Simulation summary

DFT (PBEsol) gives Sn2GeSiO8 (space group Cmm2, no. 35) a CBM effective mass of 0.23 mₑ.

DFT-LDA predicts that Hg2ZnTe3 (space group C2, no. 5) (-0.5% uniaxial strain along [100]) has a CBM effective mass of 0.23 mₑ.

DFT-LDA predicts that GaB3P4 (space group P-43m) has a CBM effective mass of 0.23 mₑ.

DFT-LDA gives MgSnV2O8 (space group Amm2, no. 38) (remark: doubtful) a CBM effective mass of 1.02 mₑ.

DFT-LDA gives Hf3ZrO8 (space group Pmm2, no. 25) (-0.5% uniaxial strain along [001]) a CBM effective mass of 0.76 mₑ.

DFT (PBEsol) gives Y2Sc2GaN5 (space group R3m, no. 160) a CBM effective mass of 0.26 mₑ.

PW91 predicts that K2TaNbO6 (space group R3m, no. 160) (+3% biaxial strain in the (0001) plane) has a CBM effective mass of 1.39 mₑ.

DFT (PBE) gives an ultrathin sheet of BiSbSe3 a CBM effective mass of 0.11 mₑ.

PBE+D3(BJ) predicts that Mo2SSe3 (space group P3m1) (-1% biaxial strain in the (0001) plane) has a CBM effective mass of 0.50 mₑ.

DFT-LDA predicts that Cd5SeTe4 (space group Imm2, no. 44) has a CBM effective mass of 0.05 mₑ.

GLLB-SC predicts that 2H-AlP has a CBM effective mass of 0.33 mₑ.

r2SCAN+rVV10 gives PbSnSSe (space group Amm2) (-3% uniaxial strain along [100], other dimensions held) a CBM effective mass of 0.20 mₑ.

DFT (PBE) predicts that ZnSiN2 (space group P21/c) (-1% biaxial strain in the (001) plane) has a CBM effective mass of 0.32 mₑ.

DFT-LDA predicts that K2IBr (space group P4/mmm, no. 123) has a CBM effective mass of 0.34 mₑ.

DFT (PBEsol) predicts that YScAl2N4 (space group Pmm2, no. 25) (-1.5% uniaxial strain along [100]) has a CBM effective mass of 0.33 mₑ.

DFT (r2SCAN) gives HfO2 (space group C2/m, no. 12) (+1.6% biaxial strain in the (100) plane) a CBM effective mass of 2.14 mₑ.